manganese rhodium antimonide MnRh2Sb (I4/mmm) / DFT-HSE06 / computed electronic band gap 0.00 eV